Calculated properties

[LAK] LiAg5Sn2 (space group Pm) (remark: doubtful: it includes the strain energy of another functional's geometry): formation energy = 0.08 eV/atom
[PBE] MoRe3 (space group Pmm2): formation energy = 0.13 eV/atom
[revPBE] K2LiBiI6 (space group No. 225) (remark: doubtful: it includes the strain energy of another functional's geometry): formation energy = -1.11 eV/atom
[r2SCAN] Sr2HfMnO6 (space group P4/mmm), started as P4/mmm (remark: not the ground state; doubtful: it includes the strain energy of another functional's geometry): formation energy = -3.13 eV/atom